First-principles data

Ti4C3 (titanium carbide) (R-3m) / GGA-PBE / a: 3.544 angstrom / cell length c: 24.53 angstrom
SnGe2N4 (P2_1/m) / GGA-PBEsol / G_VRH: 54.48 GPa / isotropic Young's modulus in the Voigt–Reuss–Hill (VRH) scheme: 146.8 GPa / frequency of the highest optical mode at Γ in the computed cell: 881.4 cm⁻¹ / energy of mixing ΔE_mix (reference states: Sn3N4 and Ge3N4, both in space group P63/m): 34.87 meV per atom / Poisson's ratio (Voigt–Reuss–Hill average): 0.347 / Vickers hardness (empirical model): 8.226 GPa